Calculated properties

interstitial chlorine in amorphous indium gallium zinc oxide (In:Ga:Zn = 5:1:6), at a site where it rests at charge -1 as a chloride ion, with Cl bonded to Zn at 2.42 Å, Ga at 2.69 Å, Zn at 2.75 Å, In at 2.85 Å, Fermi level at the conduction band minimum, against ½Cl2 / HISS (remark: a learned potential made the glass; not checked against measurements; one site in one model) / formation energy (charge -1): -1.33 eV
Cl_O in a-In$_{2}$O$_{3}$, site average, E$_{F}$ at the conduction-band edge, referenced to ½Cl$_{2}$ and ½O$_{2}$ / HSE06 (relaxed in HSE06) (remark: a learned potential made the glass; not checked against measurements; some sites trap no further electrons) / formation energy (charge +1): 1.32 eV
RhCl(PF₃)/RhAl(110) with mixed Al/Rh termination / r2SCAN+rVV10//rev-vdW-DF2 (remark: the same calculation in rev-vdW-DF2 missed its lab check; some starts fell apart, so it may be short-lived) / formation energy (against Rh(s), HCl(g), HF(g), PH3(g) and H2(g)): -4.03 eV
adsorbed NH$_{2}$N on Hf/N-terminated HfN(100) / RPBE//rev-vdW-DF2 (remark: the same calculation in rev-vdW-DF2 missed its lab check) / formation energy (against NH3(g) and H2(g)): 1.78 eV